Computed values

[DFT-LDA] c-indium oxide, neutral missing In atom (site 2 of 2), 40-atom simulation cell: total magnetic moment per cell = 3 μ_B, largest atomic spin magnetic moment = 0.346 μ_B
[DFT-LDA] (100)-oriented Cu2Ni surface (space group No. 12), d_slab = 11.4 Å: work function φ = 4.4 eV
[DFT-LDA] SeS2 (selenium disulfide) (space group No. 5) (remark: doubtful: it relaxed to a cell whose proportions differ from the given one's by over 8%): calculated bandgap = 0.9 eV
[SCAN] Sn2Si4C5Ge (space group No. 8) (remark: doubtful: it includes the strain energy of another functional's geometry): E_f = 0.4 eV per atom
[revPBE] CdMnTe2 (space group P-3m1), (11-20) surface, 8.3 Å film: ionization potential = 4.9 eV
[r2SCAN meta-GGA] ScS (scandium monosulfide), (110)-oriented film, ca. 11 Å thick: density of states within about 0.2 eV of the Fermi energy = 0.446 states/eV per atom
[GGA-PBE] (010)-oriented ordered Hf0.5Zr0.5Si surface (space group No. 11), d_slab = 5.7 Å: average distance from each atom to its closest neighbor = 2.547 Å, slab thickness between the outermost nuclei = 3.993 Å, smallest interatomic separation = 2.419 Å
[rev-vdW-DF2] SnZrS4 (space group No. 10): lowest ω_opt(Γ) (< 0 if imaginary) = 27.54 cm⁻¹
[GGA-PBEsol] GaInO3, (100)-oriented film, roughly 13 angstroms thick, using the ordered phase's crystallographic axes: calculated bandgap = 1.8 eV
[HSE06@PBE] SnZnSe2 (space group R3m), sheet, 2 layers: calculated min. direct gap = 1.375 eV
[HSE06 hybrid DFT] Ti3SrBa2O9 (space group No. 99): calculated max. energy gap near E_F = 3.315 eV, calculated HOMO-LUMO gap = 3.315 eV
[GGA-PBEsol] (001)-oriented B20 manganese monosilicide surface (space group No. 198), d_slab = 4.5 Å: net magnetization = 1.1 μB per atom
[r2SCAN+D3(BJ)-ATM] Mg3Cd3SSe5 (space group No. 156), substitutional P on the Se site (site 2 of 5), 1/20 substitution: ΔE_sub = 2.3 eV
[GGA-PBEsol] bcc tantalum, neutral native Ta interstitial, relative to the pure elements, supercell of 32 atoms: formation energy E_f = 7.0 eV
[GGA-PBEsol] AlGa2P2As (space group No. 8): average volume per atom = 21 Å3/atom
[GGA-PBEsol] Zn4Cd8Se5S3Te4 (space group No. 1): average volume per atom = 27 Å3/atom